At the HSE06 hybrid DFT level, a Si vacancy with added 4 H near the interface of pseudomorphic Si0.75Ge0.25 on Si(001) (distance from interface 1 into the Si0.75Ge0.25: 3.4 Å) (remark: one site in one model; not checked against measurements) shows a binding energy (positive if bound) relative to 4 separate atoms of interstitial H 8.3 Å into the Si0.75Ge0.25 (Fermi level at mid-gap of Si0.75Ge0.25) of 8.87 eV and a binding energy (positive if bound) relative to 4 separate atoms of interstitial H 8.3 Å into the Si0.75Ge0.25 (Fermi level at the CBM of Si0.75Ge0.25) of 6.17 eV.